Simulation summary

Within r2SCAN, CsBa2Nb3O10 in P4/mmm is found to have a distance to the next valence band of 0.00 eV.